DFT results

Compound  Space group  Theory  N(E_F) with SOC [per eV per atom]
HfMoAl  Pnma, orthorhombic  r2SCAN  0.50